Computed values

| crystal | space group | method | remark | formation energy [eV per atom] |
|---|---|---|---|---|
| SnZr$_2$ | P6$_3$/mmc, hexagonal | hybrid DFT (HSE06) | doubtful: it includes the strain energy of another functional's geometry | -0.55 |